DFT results

According to PBE0-D3(BJ)//ωB97X-D3(BJ), the reactant-side complex (gas-phase ligand exchange, Mo(CH2CHCH2)4 + AlCl3 → Mo(CH2CHCH2)3Cl + Al(CH2CHCH2)Cl2) (calculated as a singlet) (remark: not checked against measurements) has an enthalpy at 298 K with respect to the infinitely separated reactants of -82.2 kJ/mol.

According to PBE0-D3(BJ)//ωB97X-D3(BJ), the reactant complex of the gas-phase protolysis TaH3Cp2 + HI → TaH2Cp2I + H2 (calculated as a singlet) (remark: not checked against measurements) has an enthalpy at 298 K with respect to the infinitely separated reactants of -36.1 kJ/mol.

According to r2SCAN-D4//ωB97X-D3(BJ), the reactant-side complex (gas-phase ligand exchange, MoI4 + SiH2Cl2 → MoHI3 + SiHCl2I) (2S+1 = 3) (remark: not checked against measurements) has an enthalpy at 298 K with respect to the infinitely separated reactants of -4.4 kJ/mol.

According to r2SCAN-D4//ωB97X-D3(BJ), the reactant complex of the gas-phase reaction CoCp2 + Si(OCH3)(OSiH3)3 → Co(CH3O)Cp + Si(OSiH3)3(cyclo[CHCHCHCHCH]) (doublet; second reactant: a molecular model of a methoxy group; surface modeled: silica) (remark: not checked against measurements) has an enthalpy at 298 K with respect to the infinitely separated reactants of -18.9 kJ/mol.

At the ωB97M-V//ωB97X-D3(BJ) level, the reactant-side complex (gas-phase ligand exchange, TiH2F2 + BH3 → TiH3F + BH2F) (calculated as a singlet) (remark: not checked against measurements) shows an enthalpy at 298 K with respect to the infinitely separated reactants of -195.8 kJ/mol.

According to ωB97M-V//ωB97X-D3(BJ), an intermediate of the gas-phase oxidative addition Ru(cod)(CO)2 + HCl → RuH(cod)Cl(CO)2 (singlet, with both the old and the new bonds; cod: 1,5-cyclooctadiene) (remark: not checked against measurements) has an enthalpy at 298 K with respect to the infinitely separated reactants of -31.2 kJ/mol.

According to r2SCAN-D4//ωB97X-D3(BJ), an intermediate of the gas-phase silylation Pt(CH3)2(cod) + SiHCl3 → Pt(SiCl3)(CH3)(cod) + CH4 (singlet, whose only reacting bonds are the old Pt-C and the new Pt-Si; cod: 1,5-cyclooctadiene) (remark: not checked against measurements) has an enthalpy at 298 K with respect to the infinitely separated reactants of -16.6 kJ/mol.

At the PBE0-D3(BJ)//ωB97X-D3(BJ) level, the reactant complex of the gas-phase oxidative addition Rh(C2H4)(acac) + N2H4 → Rh(C2H4)(acac)(NH2)2 (singlet; acac: acetylacetonate) (remark: not checked against measurements) shows an enthalpy at 298 K with respect to the infinitely separated reactants of -157.3 kJ/mol.

According to r2SCAN-D4//ωB97X-D3(BJ), the reactant complex of the gas-phase insertion MoCl5 + SiHCl → Mo(SiHCl2)Cl4 (doublet) (remark: not checked against measurements) has an enthalpy at 298 K with respect to the infinitely separated reactants of -133.5 kJ/mol.

According to PW6B95-D3(BJ)//ωB97X-D3(BJ), the reactant-side complex (gas-phase ligand exchange, TaF5 + SiCl(CH3)3 → TaClF4 + SiF(CH3)3) (calculated as a singlet) (remark: not checked against measurements) has an enthalpy at 298 K with respect to the infinitely separated reactants of -51.3 kJ/mol.

At the PBE0-D3(BJ)//ωB97X-D3(BJ) level, the product complex of the gas-phase ligand exchange Rh(hfac)(CO)2 + Zn(C2H5)2 → Rh(C2H5)(CO)2 + Zn(C2H5)(hfac) (singlet; hfac: hexafluoroacetylacetonate) (remark: not checked against measurements) shows an enthalpy at 298 K with respect to the infinitely separated reactants of -80.5 kJ/mol.

At the PW6B95-D3(BJ)//ωB97X-D3(BJ) level, the product complex of the gas-phase ligand exchange TiHBr3 + SiH4 → TiH2Br2 + SiH3Br (singlet) (remark: not checked against measurements) shows an enthalpy at 298 K with respect to the infinitely separated reactants of 75.1 kJ/mol.